First-principles data

| Compound | Space group | Method | Result |
|---|---|---|---|
| francium lead fluoride (Fr5Pb2F9) | R32 | DFT (r2SCAN) | magnetic moment 0.00 μB per atom |
| magnesium telluride (MgTe) | Pnnm | r2SCAN+rVV10 | magnetic moment 0.00 μB per atom |
| potassium iron oxide (KFe3O5) | R32 | PBE+U | average volume per atom 12.1 A^3/atom |
| ScNi4Au | F-43m | DFT (r2SCAN) | modulus of rigidity 85 GPa; Young's modulus 221 GPa |
| lithium zirconium nitride (Li2ZrN2) | R-3m | DFT (r2SCAN) | magnetic moment 0.00 μB per atom |
| FeSbOF6 | Cc | PBE+U | calculated band gap 2.67 eV |
| CePdBi | F-43m | DFT (r2SCAN) | magnetic moment 0.00 μB per atom |
| Ge2As2Te | Cmc2_1 | r2SCAN+rVV10 | average volume per atom 26.0 A^3/atom |